Computed values

Li2MgSn in P6_3/mmc was studied in DFT (PBE), where its density equals 2.97 g/cm3, its energy relative to the most stable decomposition products equals 38 meV atom⁻¹, its energy of cohesion equals 2.29 eV per atom and its density of states at the Fermi energy equals 0.08 per eV per atom.

Within DFT (r2SCAN), Hf2Ni3Be in P6_3/mmc is found to have a net magnetic moment μ of 0.00 Bohr magnetons per atom.

Within r2SCAN+D4, BiSbTeSe2 in R3m is found to have an average volume per atom of 30.2 A^3/atom.

GeH4 (germanium tetrahydride) in I-43m was studied in r2SCAN+D4, where its average volume per atom equals 14.7 A^3/atom.